Simulation summary

rMS-RPBEl predicts that YSc₃Al₄O₁₂ [Pm] (remark: doubtful: it includes the strain energy of another functional's geometry) has an energy of mixing ΔE_mix (reference states: ScAlO₃ and YAlO₃, both in space group Pnma) of 10.07 meV atom⁻¹.